Within r2SCAN on r2SCAN+rVV10 geometries, 2H-WSe2 (P63/mmc) with P on 1% of the Se sites (3.2×10²⁰ cm⁻³) (bulk layered crystal, periodic array of neutral dopants, at the undoped r2SCAN+rVV10 lattice) (remark: not checked against measurements) is found to have a spin-orbit-induced change in the band-filling energy Ev − EF of the undoped host at equivalent rigid-band hole doping of -0.033 eV.